First-principles data

formula; system; functional; remark; r(Mo–Si) for the bond formed in the first product [Å]; Mayer's bond order for the new molybdenum-silicon bond in the first-listed product; charge on Mo in the first product from Hirshfeld population analysis [e]
gas-phase reaction MoO2Br2 + Si(OH)3(Si(OH)3) → MoO2(Si(OH)3)Br + SiBr(OH)3; "second reactant: a molecular model of an oxygen vacancy, which is an Si-Si bond; surface modeled: silica"; ωB97X-D3(BJ); a species has a lower, rearranged form; 2.54; 0.88; 0.74